compound	symmetry	functional	remark	bulk modulus K [GPa]
BaPbHf2O6	#123	MACE-MPA-0 (machine-learned potential)	-	168
Mg2Zn3S3Se2	#160	PET-MAD-S 1.6 (machine-learned potential)	-	61
LuTaO4	P21	SevenNet-0+D3(BJ) (machine-learned potential)	-	178
LiPd2Sn	Fm-3m	BLYP	-	88
Ge5SnN8	#6	PET-OMAD-S (machine-learned potential)	-	130
PbNbCSn	#156	PET-OMat-S (machine-learned potential)	-	59
Ta2CuAl	#47	PET-OMat-S (machine-learned potential)	-	163
InBAsSb	#25	PET-OMat-S (machine-learned potential)	doubtful: the cell is unstable against strain in DFT	59
Sc3SnN	#221	DFT (PBE)	-	107
L12 NiAu3	#221	DFT (PBEsol)	-	183
Li3As	Fm-3m	DFT (PBEsol)	-	41
PtAu	#166	SevenNet-l3i5 (machine-learned potential)	-	191
AlGaN2	#166	DFT (PBE)	-	231
Sn3Si2	#8	SevenNet-0 (machine-learned potential)	-	51
PTaO4	#65	DFT (PBEsol)	-	274
Be2Cd2SeTe3	C2	DFT (PBEsol)	-	53
In3Al2NSb4	R3m	PET-OMat-S (machine-learned potential)	-	44
Hf5CN4	#166	PET-OMAD-S (machine-learned potential)	-	258
LiPb2ReO6	Fm-3m	r2SCAN meta-GGA	-	108
Hg2SeTe	R3m	PET-OMat-S+D3(BJ) (machine-learned potential)	-	44
In3P2As	#44	GFN1-xTB (tight binding)	-	62
RbNbF3	Pm-3m	MACE-MPA-0 (machine-learned potential)	-	70
SiGe	#194	r2SCAN meta-GGA	-	81
LiAlNi4Se8	F-43m	SevenNet-l3i5 (machine-learned potential)	-	71